At the hybrid DFT (HSE06) level, Ru2FeAl (Fm-3m) (-1.6% biaxial strain in the (110) plane) (remark: not the ground state) shows an electronic DOS in a window of about ±0.2 eV centered on the Fermi energy of 0.529 states/eV per atom, a spin polarization P close to the Fermi level of 69.61 % and a maximum site-projected spin moment of 3.359 μB.

According to hybrid DFT (HSE06), ordered In<sub>0.75</sub>Ga<sub>0.25</sub>P (R-3m, No. 166) (under 6 GPa pressure) (remark: doubtful) has an electronic DOS in a window of about ±0.2 eV centered on the Fermi energy of 0.339 states/eV per atom.

At the DFT (PBEsol) level, Al<sub>6</sub>Cu<sub>3</sub>Co (P3m1, No. 156) (uniaxial strain ε = -1% along [1-100]) shows an electronic DOS in a window of about ±0.2 eV centered on the Fermi energy of 0.192 states/eV per atom, an E(ε) − E(0) of 0.901 meV per atom and a uniaxial stress (tension positive) of -1.956 GPa.

At the DFT (PBEsol) level, Bi<sub>3</sub>InAu<sub>2</sub> (Amm2, No. 38) shows an electronic DOS in a window of about ±0.2 eV centered on the Fermi energy of 0.480 states/eV per atom.

At the DFT (PBEsol) level, PdZnO2 (R-3m) shows an electronic DOS in a window of about ±0.2 eV centered on the Fermi energy of 0.671 states/eV per atom and a Fermi-surface average of v<sub>F</sub> of 3.789 10⁵ m/s.

According to DFT (r2SCAN), Al<sub>4</sub>Ni<sub>2</sub>CoRh (Amm2, No. 38) has an electronic DOS in a window of about ±0.2 eV centered on the Fermi energy of 0.403 states/eV per atom, a spin polarization P close to the Fermi level of -0.47 % and a maximum site-projected spin moment of 0.959 μB.

According to SCAN, AlCo<sub>2</sub> (P6<sub>3</sub>/mmc, No. 194) has an electronic DOS in a window of about ±0.2 eV centered on the Fermi energy of 0.720 states/eV per atom, a spin polarization P close to the Fermi level of -52.77 % and a maximum site-projected spin moment of 1.809 μB.

According to DFT (r2SCAN), GeSnC (Ima2, No. 46) has an electronic DOS in a window of about ±0.2 eV centered on the Fermi energy of 0.342 states/eV per atom.

At the DFT (PBEsol) level, Zn<sub>6</sub>CuRuSr<sub>2</sub> (C2/m, No. 12) shows an electronic DOS in a window of about ±0.2 eV centered on the Fermi energy of 0.489 states/eV per atom, a polycrystalline shear modulus in the Voigt-Reuss-Hill approximation of 23.59 GPa, a polycrystalline Young's modulus (Hill) of 63.08 GPa, an isotropic Poisson ratio (VRH) of 0.337, a longitudinal sound velocity v<sub>l</sub> (polycrystalline) of 3.982 km s⁻¹ and an isotropic aggregate V<sub>S</sub> of 1.974 km s⁻¹.

According to rSCAN, Ta5Mo2 (R-3m) has an electronic DOS in a window of about ±0.2 eV centered on the Fermi energy of 0.944 states/eV per atom.

At the DFT (PBEsol) level, Al<sub>3</sub>CoMn<sub>2</sub> (P4/mmm, No. 123) (+1.5% equibiaxial strain in (001)) shows an electronic DOS in a window of about ±0.2 eV centered on the Fermi energy of 0.523 states/eV per atom, a spin polarization P close to the Fermi level of -27.65 %, a maximum site-projected spin moment of 2.193 μB, a spin-orbit-induced magnetic anisotropy energy (positive for an easy axis) of 0.119 meV per atom, a magnetocrystalline anisotropy energy density (positive for an easy axis) of 1.547 MJ/m³ and a M<sub>orb</sub> for the most magnetic atomic species of 0.033 μB.

At the DFT (PBEsol) level, In<sub>2</sub>Mo<sub>2</sub>C (P6<sub>3</sub>/mmc, No. 194) (-1% equibiaxial strain in (0001)) shows an electronic DOS in a window of about ±0.2 eV centered on the Fermi energy of 0.447 states/eV per atom, an E(ε) − E(0) of 3.086 meV per atom and a mean in-plane stress σ<sub>∥</sub> (positive = tensile) of -2.943 GPa.

According to DFT (r2SCAN), GaCu<sub>2</sub>Sc<sub>2</sub> (P4/mbm, No. 127) (uniaxial strain ε = +2.4% along [110]) (remark: doubtful) has an electronic DOS in a window of about ±0.2 eV centered on the Fermi energy of 0.672 states/eV per atom and an E(ε) − E(0) of 3.325 meV per atom.

At the DFT (r2SCAN) level, InZn<sub>2</sub>La (Cmcm, No. 63) shows an electronic DOS in a window of about ±0.2 eV centered on the Fermi energy of 0.334 states/eV per atom.

According to SCAN+rVV10, Hf<sub>3</sub>SiO (Cmcm, No. 63) has an electronic DOS in a window of about ±0.2 eV centered on the Fermi energy of 0.265 states/eV per atom.

At the MS1 level, RhNi<sub>5</sub>MnTa (Pmmm, No. 47) (uniaxial strain ε = -0.8% along [010]) shows an electronic DOS in a window of about ±0.2 eV centered on the Fermi energy of 0.593 states/eV per atom, a spin polarization P close to the Fermi level of -38.51 %, a maximum site-projected spin moment of 3.790 μB, an E(ε) − E(0) of 0.680 meV per atom and a uniaxial stress (tension positive) of -2.357 GPa.

At the TM level, Be<sub>4</sub>CsAs<sub>2</sub>P (C2/m, No. 12) shows an electronic DOS in a window of about ±0.2 eV centered on the Fermi energy of 0.074 states/eV per atom.

At the SCAN level, MnLi<sub>4</sub>Te<sub>4</sub> (I-42m, No. 121) shows an electronic DOS in a window of about ±0.2 eV centered on the Fermi energy of 0.347 states/eV per atom, a spin polarization P close to the Fermi level of 99.79 % and a maximum site-projected spin moment of 3.793 μB.

According to DFT (PBEsol), Ru<sub>7</sub>Ta (Fm-3m, No. 225) has an electronic DOS in a window of about ±0.2 eV centered on the Fermi energy of 0.959 states/eV per atom.

At the DFT (r2SCAN) level, ZnIr<sub>2</sub>Sc<sub>4</sub> (R-3m, No. 166) shows an electronic DOS in a window of about ±0.2 eV centered on the Fermi energy of 0.657 states/eV per atom.

According to WC, BiVF6 (R-3) (on the lattice of BiCrF6) (remark: doubtful: it relaxed to a cell whose proportions differ from the given one's by over 8%) has an electronic DOS in a window of about ±0.2 eV centered on the Fermi energy of 0.871 states/eV per atom, a spin polarization P close to the Fermi level of 100 % and a maximum site-projected spin moment of 1.804 μB.

According to v2-sregTM, Ti<sub>2</sub>LaBaO<sub>6</sub> (P4/mmm, No. 123) (under 15 GPa pressure) has an electronic DOS in a window of about ±0.2 eV centered on the Fermi energy of 0.248 states/eV per atom.

At the hybrid DFT (HSE06) level, SnAgNi<sub>2</sub> (Ama2, No. 40) (under 6 GPa pressure) shows an electronic DOS in a window of about ±0.2 eV centered on the Fermi energy of 0.393 states/eV per atom.

At the hybrid DFT (HSE06) level, Ga<sub>2</sub>B<sub>2</sub>N<sub>3</sub>As (P3m1, No. 156) shows an electronic DOS in a window of about ±0.2 eV centered on the Fermi energy of 0.182 states/eV per atom.